Task: estimate the r2SCAN result for an O atom (bonded to 2 In and 1 Ga; 2.65 Å from the defect) at an O vacancy holding two H (charge 0; as two H on metals; the missing O was bonded to 1 In and 2 Ga; nearest metals Ga at 2.1 Å, In at 2.1 Å, Ga at 2.4 Å, Ga at 3.2 Å and In at 3.7 Å) in amorphous In-Ga-Zn oxide (In:Ga:Zn = 3:2:1) (remark: not checked against measurements; a learned potential made the glass; with the core hole its sign may differ).
Answer: O 1s binding energy shift in the initial-state approximation, relative to the O mean in the pristine film -0.52 eV and initial-state chemical shift of the O 1s XPS binding energy from the same atom's defect-free value -0.15 eV

Task: estimate the r2SCAN result for an O atom (neighbours Zn at 1.91 Å (which has 4 O), Zn at 1.93 Å (4 O), In at 2.15 Å (5 O); 3.14 Å from the defect) at an O vacancy (charge +2; the missing O was bonded to 1 In and 3 Zn; nearest metals Zn at 2.5 Å, In at 2.8 Å, Zn at 2.9 Å, Zn at 3.0 Å and Zn at 3.1 Å) in amorphous In-Zn-O with In:Zn = 1:2 (remark: not checked against measurements; a learned potential made the glass; without the cell's charged background, about 0.2 eV higher per unit of positive charge; with the core hole its sign may differ).
Answer: O 1s binding energy shift in the initial-state approximation, relative to the O mean in the pristine film -0.25 eV and initial-state chemical shift of the O 1s XPS binding energy from the same atom's defect-free value -0.36 eV

Task: estimate the r2SCAN result for an O atom (bonded to 1 In and 2 Ga; 3.56 Å from the defect) at interstitial H (charge -1; as a hydroxyl; nearest metals Ga at 2.4 Å, In at 2.7 Å, In at 2.8 Å, Ga at 3.0 Å and Ga at 3.1 Å) in amorphous In-Ga oxide (In:Ga = 1:1) (remark: not checked against measurements; a learned potential made the glass; it may ionize in a larger cell; metals trap two of the electrons, and in HSE06 such forms are almost never as stable as charge +1; without the cell's charged background, about 0.2 eV higher per unit of positive charge; with the core hole its sign may differ).
Answer: O 1s binding energy shift in the initial-state approximation, relative to the O mean in the pristine film 0.40 eV and initial-state chemical shift of the O 1s XPS binding energy from the same atom's defect-free value 0.11 eV

Task: estimate the r2SCAN result for an O atom (bonded to 2 In and 1 Ga; 2.87 Å from the defect) at an O vacancy (charge +2; the missing O was bonded to 1 In, 2 Ga and 1 Zn; nearest metals Zn at 2.2 Å, Ga at 2.3 Å, Ga at 2.3 Å, In at 2.5 Å and Ga at 3.3 Å) in amorphous In-Ga-Zn-O (In:Ga:Zn = 2:3:1) (remark: not checked against measurements; a learned potential made the glass; includes a lasting rearrangement of the glass; without the cell's charged background, about 0.2 eV higher per unit of positive charge; with the core hole its sign may differ).
Answer: O 1s binding energy shift in the initial-state approximation, relative to the O mean in the pristine film -0.12 eV and initial-state chemical shift of the O 1s XPS binding energy from the same atom's defect-free value 0.33 eV

Task: estimate the r2SCAN result for an O atom (bonded to 3 Ga; 2.56 Å from the defect) at an O vacancy (charge +2; the missing O was bonded to 2 Ga and 1 Zn; nearest metals Ga at 2.1 Å, Ga at 2.4 Å, Ga at 2.8 Å, Ga at 3.0 Å and Zn at 3.2 Å) in amorphous In-Ga-Zn oxide (In:Ga:Zn = 1:4:1) (remark: not checked against measurements; a learned potential made the glass; without the cell's charged background, about 0.2 eV higher per unit of positive charge; with the core hole its sign may differ).
Answer: O 1s binding energy shift in the initial-state approximation, relative to the O mean in the pristine film 0.30 eV and initial-state chemical shift of the O 1s XPS binding energy from the same atom's defect-free value 0.32 eV

Q: What does r2SCAN give for an O atom (bonded to 3 In; to 4 In without the defect; 3.12 Å from the defect) at an O vacancy with one H 3.2 Å away (charge -1; as H on metal; the missing O was bonded to 4 In; the metals nearest to the vacant site are In at 1.8 Å, In at 1.8 Å, In at 2.4 Å, In at 3.8 Å and In at 3.8 Å) in amorphous In-Ga-O with In:Ga = 3:1 (remark: not checked against measurements; a learned potential made the glass; metals trap two of the electrons, and in HSE06 such forms are almost never as stable as charge +1; without the cell's charged background, about 0.2 eV higher per unit of positive charge; with the core hole its sign may differ)?
A: The O 1s binding energy shift in the initial-state approximation, relative to the O mean in the pristine film is -0.69 eV and the initial-state chemical shift of the O 1s XPS binding energy from the same atom's defect-free value is -0.69 eV.

Q: What does r2SCAN give for an O atom (bonded to 3 Ga; 2.94 Å from the defect) at an O vacancy holding one H (charge +1; as H on metal; the missing O was bonded to 4 Ga; nearest metals Ga at 1.9 Å, Ga at 2.2 Å, Ga at 2.3 Å, Ga at 2.5 Å and Ga at 3.3 Å) in amorphous In-Ga oxide (In:Ga = 1:5) (remark: not checked against measurements; a learned potential made the glass; without the cell's charged background, about 0.2 eV higher per unit of positive charge; with the core hole its sign may differ)?
A: The O 1s binding energy shift in the initial-state approximation, relative to the O mean in the pristine film is 0.14 eV and the initial-state chemical shift of the O 1s XPS binding energy from the same atom's defect-free value is 0.27 eV.

Task: estimate the r2SCAN result for an O atom (bonded to 3 In and 1 Zn; 2.90 Å from the defect) at an O vacancy (charge 0; the missing O was bonded to 3 In; nearest metals In at 1.7 Å, In at 2.3 Å, In at 2.5 Å, In at 3.0 Å and In at 3.2 Å) in amorphous In-Zn-O with In:Zn = 2:1 (remark: not checked against measurements; a learned potential made the glass; the structure isn't a minimum in HSE06; with the core hole its sign may differ).
Answer: O 1s binding energy shift in the initial-state approximation, relative to the O mean in the pristine film 0.57 eV and initial-state chemical shift of the O 1s XPS binding energy from the same atom's defect-free value 0.29 eV

Task: estimate the r2SCAN result for an O atom (bonded to 2 Ga and 2 Zn; 2.37 Å from the defect) at interstitial H (charge -1; as H on metal; nearest metals Zn at 1.6 Å, Ga at 1.8 Å, In at 2.8 Å, In at 3.1 Å and In at 3.3 Å) in amorphous In-Ga-Zn oxide (In:Ga:Zn = 2:1:2) (remark: not checked against measurements; a learned potential made the glass; usually not the lowest form at this charge; without the cell's charged background, about 0.2 eV higher per unit of positive charge; with the core hole its sign may differ).
Answer: O 1s binding energy shift in the initial-state approximation, relative to the O mean in the pristine film -0.17 eV and initial-state chemical shift of the O 1s XPS binding energy from the same atom's defect-free value -0.33 eV

Q: What does r2SCAN give for an O atom (bonded to 1 In and 2 Ga; 3.60 Å from the defect) at two interstitial H from a split H2 (charge 0; as one H on metal and a hydroxyl; the metals nearest to either H are Zn at 1.6 Å, Ga at 2.5 Å, Zn at 2.5 Å, Ga at 3.2 Å and In at 3.7 Å) in low-density amorphous InGaZnO₄ (4.75 g/cm³) (remark: not checked against measurements; a learned potential made the glass; with the core hole its sign may differ)?
A: The O 1s binding energy shift in the initial-state approximation, relative to the O mean in the pristine film is 0.48 eV and the initial-state chemical shift of the O 1s XPS binding energy from the same atom's defect-free value is -0.08 eV.

Task: estimate the r2SCAN result for an O atom (bonded to 4 In; 3.90 Å from the defect) at interstitial H (charge -1; as a hydroxyl; nearest metals In at 2.7 Å, In at 2.7 Å, In at 2.9 Å, In at 3.3 Å and In at 3.3 Å) in amorphous In-Zn-O with In:Zn = 5:1 (remark: not checked against measurements; a learned potential made the glass; metals trap two of the electrons, and in HSE06 such forms are almost never as stable as charge +1; includes a lasting rearrangement of the glass; without the cell's charged background, about 0.2 eV higher per unit of positive charge; with the core hole its sign may differ).
Answer: O 1s binding energy shift in the initial-state approximation, relative to the O mean in the pristine film 0.17 eV and initial-state chemical shift of the O 1s XPS binding energy from the same atom's defect-free value 0.08 eV

Task: estimate the r2SCAN result for an O atom (bonded to 4 Zn; 3.01 Å from the defect) at interstitial H (charge -1; as H on metal; nearest metals Zn at 1.6 Å, Zn at 1.7 Å, Zn at 3.1 Å, Zn at 3.5 Å and Ga at 3.5 Å) in amorphous Ga-Zn-O with Ga:Zn = 1:5 (remark: not checked against measurements; a learned potential made the glass; usually not the lowest form at this charge; includes a lasting rearrangement of the glass; without the cell's charged background, about 0.2 eV higher per unit of positive charge; with the core hole its sign may differ).
Answer: O 1s binding energy shift in the initial-state approximation, relative to the O mean in the pristine film -0.31 eV and initial-state chemical shift of the O 1s XPS binding energy from the same atom's defect-free value 0.14 eV